Computed values

[DFT (r2SCAN)] Na2PtSe2 (space group Cmc21): volume = 22.5 Å³/atom
[r²SCAN+rVV10] SrMnSb2 (space group Pnma, #62): energy of formation = -0.77 eV/atom
[DFT (r2SCAN)] VCo3Si6 (space group P-4c2, #116): density = 5.35 g/cm³, cohesive energy = 4.94 eV/atom
[DFT (r2SCAN)] β-Nb2C (space group P-31m): energy of formation = -0.57 eV/atom; vs experiment: Nb2C (phase not stated): formation enthalpy -194.97 kJ/mol (298 K)